DFT results

When Y on Hf's site in HfO2 (space group Pca21) (charge 0, spin 1/2, about C1 symmetry, nucleus: Hf with 7 O at 2.09 to 2.21 Å, 2.13 Å from the atom with the most spin) is calculated with r2SCAN on HSE06 geometries (remark: a lower, rearranged state exists; the defect's images may have set the spin's place; the electron may be partly the host's own), the local spin population from Voronoi analysis is -0.009 electrons.